First-principles data

Compound & System & Theory & Remark & Result \\
\hline
uncovered (0001) face of ruthenium & C atom (bonded to 2 H and 2 C) of intact adsorbed (2,4-dimethylpentadienyl)(ethylcyclopentadienyl)ruthenium, areal coverage of 0.99 per square nanometer & r²SCAN+rVV10 & partly dissociated, with a bond stretched by over 18% & minimum C–H bond length 1.09 angstrom; d$_{max}$(C–H) 1.10 angstrom; min. C-C bond distance 1.50 angstrom; longest C-C bond distance 1.52 angstrom; z coordinate relative to the highest non-hydrogen atom of the slab without adsorbate 4.0 angstrom \\
hydroxylated monoclinic HfO2(-111), with 2.3 terminal OH and 2.3 bridging OH per nm² & C atom (bonded to 3 H and N; one of 2 alike) of intact adsorbed SiMe3(NMe2), coverage 0.76 per nm² & r²SCAN+rVV10 & - & minimum C–H bond length 1.09 angstrom; d$_{max}$(C–H) 1.10 angstrom; length of the C–N bond 1.49 angstrom; z coordinate relative to the highest non-hydrogen atom of the slab without adsorbate 1.4 angstrom \\
α-cristobalite SiO$_2$ (101) with silanol number α$_{OH}$ = 4.9 nm⁻² (single silanols) & C atom (in C12H30HfN3; bonded to 2 H, N and C; one of 6 alike) of the adsorbed product of the step O-H* + Hf(NEt2)4 → O-Hf(NEt2)3* + HNEt2, areal coverage of 0.61 per square nanometer & r²SCAN+rVV10 & the product may have lower forms & minimum C–H bond length 1.09 angstrom; d$_{max}$(C–H) 1.10 angstrom; length of the C–N bond 1.47 angstrom; r(C-C) 1.52 angstrom; z coordinate relative to the highest non-hydrogen atom of the slab without adsorbate 1.2 angstrom \\